Calculated properties

| Compound | System | Functional | Quadrupole coupling eQVzz/h of ¹⁴N [MHz] | Net spin on the atom (in its Voronoi cell) [electrons] |
|---|---|---|---|---|
| wurtzite aluminium nitride | complex formed by an Y-for-Al substitution and the N vacancy, charge -2, spin 1/2, about Cs symmetry, nucleus: N with 4 Al at 1.84 to 1.97 Å, 3.73 Å from the atom with the most spin, mean of 2 alike | r2SCAN on HSE06 geometries | -0.24 | 0.008 |